DFT results

A Ga atom (bonded to 4 O; 3.99 Å from the defect) at interstitial H (charge +1; as a hydroxyl; nearest metals Ga at 2.4 Å, Ga at 2.6 Å, Zn at 2.7 Å, Zn at 2.9 Å and In at 3.2 Å) in reduced-density amorphous InGaZnO4 (ρ = 4.75 g cm⁻³) was studied in HSE06 on r2SCAN geometries (remark: such values missed their lab check; a learned potential made the glass; the sign means little, as η is near 1), where its gallium-71 quadrupolar coupling C_Q equals 14.1 MHz.